Computed values

Sr2Mg6Ga3 (P-62m, No. 189)
functional: DFT-r2SCAN
reflectance (450 nm): 58 %
reflectance (550 nm): 51 %
reflectance (633 nm): 58 %
reflectance (650 nm): 58 %

MnHf3N4 (I4/mmm, No. 139)
functional: DFT-r2SCAN
mean Bader charge (Mn): 1.28 e
mean Bader charge (Hf): 2.17 e
mean Bader charge (N): -1.94 e